Simulation summary

DD-RSH-CAM gives Se on N's site in Si2CN4 in Aea2 (on the 8b site with 1 C neighbours at a mean 1.21 Å) a shortest Se–C bond length, q = +1 of 1.77 Å, a displacement of Se from the lattice site in charge state +1 of 0.93 Å, a shortest Se–C bond length, q = 0 of 1.89 Å, a displacement of Se from the lattice site in charge state 0 of 0.80 Å, a shortest Se–Si bond length, q = -1 of 2.13 Å and a displacement of Se from the lattice site in charge state -1 of 0.90 Å.